Computed values

Nb8Fe (space group Fmmm), (001) surface, 13.6 Å film by DFT-r2SCAN (remark: doubtful: it includes the strain energy of another functional's geometry) => surface formation energy 2.36 J/m^2
SrAgBi(11-20) surface (space group P63mc), slab thickness = 7.3 Å by DFT-r2SCAN (remark: doubtful: it includes the strain energy of another functional's geometry) => surface formation energy 0.66 J/m^2
Sc5Ru4Au (space group P4/mmm), (101) surface, 9.4 Å film by DFT-r2SCAN => surface formation energy 2.23 J/m^2
La4YAu5(101) surface (space group P4/mmm), slab thickness = 14.4 Å by DFT-r2SCAN => surface formation energy 1.05 J/m^2
TaRuGe(11-20) surface (space group P-6m2), slab thickness = 10.6 Å by DFT-r2SCAN => surface formation energy 2.42 J/m^2
Au4Ag5In(100) surface (space group C2/m), slab thickness = 7.2 Å by HSE12 (remark: doubtful: it includes the strain energy of another functional's geometry) => surface formation energy 0.96 J/m^2
Co2Ag2Cu(001) surface (space group C2/m), slab thickness = 5.5 Å by EAM (force field) => surface formation energy 1.25 J/m^2
MgZn3Te4 (space group P3m1), (11-20) surface, 4.3 Å film by r2SCAN+rVV10 (remark: doubtful: it includes the strain energy of another functional's geometry) => surface formation energy 0.35 J/m^2
KCdSbCl6 (space group P312), (11-20) surface, 3.4 Å film by DFT-r2SCAN => surface formation energy 0.22 J/m^2
CaCuBi(010) surface (space group Pnma), slab thickness = 11.5 Å by MS1 (remark: doubtful: it includes the strain energy of another functional's geometry) => surface formation energy 0.73 J/m^2
SnSiO4(010) surface (space group Cmmm), slab thickness = 6.4 Å by DFT-r2SCAN => surface formation energy 1.23 J/m^2
Zn7Al(100) surface (space group I4/mmm), slab thickness = 7.7 Å by DFT-r2SCAN => surface formation energy 1.10 J/m^2
MgCdHg2Te4 (space group R3m), (11-20) surface, 11.5 Å film by PET-OMat-S+D3(BJ) (machine-learned potential) => surface formation energy 0.34 J/m^2
VBiO3 (space group Pnma), (100) surface, 11.2 Å film by PET-OMat-S (machine-learned potential) => surface formation energy 0.85 J/m^2
MgY4Te5(100) surface (space group I4/m), slab thickness = 9.6 Å by r2SCAN+SOC (remark: doubtful: it includes the strain energy of another functional's geometry) => surface formation energy 0.49 J/m^2
ZrTa2C3(001) surface (space group I4/mmm), slab thickness = 20.3 Å by DFT-r2SCAN => surface formation energy 1.75 J/m^2
CuO (cupric oxide) (space group I4/m), (100) face, slab thickness = 10.3 Å by DFT-HSE06 (remark: doubtful: it includes the strain energy of another functional's geometry) => surface formation energy 0.32 J/m^2
Pd5Sn2(010) surface (space group Ibam), slab thickness = 12.5 Å by DFT-r2SCAN => surface formation energy 1.48 J/m^2
NbW2Mo3(100) surface (space group Cmmm), slab thickness = 9.0 Å by DFT-HSE06 (remark: doubtful: it includes the strain energy of another functional's geometry) => surface formation energy 3.29 J/m^2
MnIr3(11-20) surface (space group P-6m2), slab thickness = 8.0 Å by MACE-MPA-0 (machine-learned potential) => surface formation energy 2.63 J/m^2
Pb2SnS3(100) surface (space group Immm), slab thickness = 6.2 Å by TPSS (remark: doubtful: it includes the strain energy of another functional's geometry) => surface formation energy 0.52 J/m^2
Ti3Ir2NiGa3(10-10) surface (space group P-62m), slab thickness = 12.3 Å by vdW-DF-cx (remark: doubtful: it includes the strain energy of another functional's geometry) => surface formation energy 2.77 J/m^2
WCr(001) surface (space group Imma), slab thickness = 17.0 Å by DFT-PBEsol => surface formation energy 3.39 J/m^2
CaSc2Pt3 (space group P4/mmm), (101) surface, 12.4 Å film by DFT-PBEsol => surface formation energy 1.65 J/m^2
ZrNb2VN4 (space group Imm2), (100) surface, 4.5 Å film by DFT-HSE06 (remark: doubtful: it includes the strain energy of another functional's geometry) => surface formation energy 2.65 J/m^2
MgY2Rh3 (space group P-3m1), (10-10) surface, 8.1 Å film by PET-OMat-S (machine-learned potential) => surface formation energy 1.39 J/m^2
YbAu2Si2(100) surface (space group I4/mmm), slab thickness = 8.5 Å by DFT-r2SCAN => surface formation energy 1.10 J/m^2
TaRhSi(100) surface (space group Pnma), slab thickness = 9.5 Å by BEEF-vdW (remark: doubtful: it includes the strain energy of another functional's geometry) => surface formation energy 3.06 J/m^2
D019 Co3Pt(0001) surface (space group P63/mmc), slab thickness = 8.2 Å by r2SCAN+rVV10 => surface formation energy 2.47 J/m^2
PdNi5(11-20) surface (space group P-6m2), slab thickness = 6.3 Å by HISS (remark: doubtful: it includes the strain energy of another functional's geometry) => surface formation energy 0.87 J/m^2
Zr2Sb (space group I4/mmm), (100) surface, 8.2 Å film by DFT-r2SCAN => surface formation energy 1.57 J/m^2
Pd6Ga8Al(0001) surface (space group R-3), slab thickness = 10.3 Å by MACE-MPA-0 (machine-learned potential) => surface formation energy 0.94 J/m^2